First-principles data

O vacancy near the interface of orthorhombic HfO2(100) on amorphous SiO2, a-SiO2 side, 5.9 Å from interface 2, site with 2 Si nearest neighbors; r²SCAN (remark: one site in one model; the same calculation in HSE06 missed its lab check); transition level above valence band of orthorhombic HfO2 (+2/0): 0.77 eV